Calculations on Cd4TeSe3 (Cm) with r2SCAN+rVV10 yield a volume of 30 Å3/atom.